Calculated properties

crystal & symmetry & functional & remark & energy of formation [eV per atom] \\
\hline
tetragonal Zr$_{2}$N$_{2}$O & No. 139 & RPBE & doubtful: it includes the strain energy of another functional's geometry & -2.05 \\